Computed values

Br6InY (space group C2) / DFT-HSE06 / calculated VBM–CBM gap: 3.77 eV
Pd4Sc5Si6 (space group Immm) / DFT-r2SCAN / plasma energy ħω_p: 2.19 eV / root mean square (RMS) electron velocity on the Fermi surface: 3.13 ×10⁵ m/s / ρ0λ product: 37.0 ×10⁻¹⁶ Ω m² / minimum plasma frequency: 1.56 eV / highest plasma frequency ωp in any direction: 2.89 eV / ρλ along the most favorable axis: 23.9 ×10⁻¹⁶ Ω m²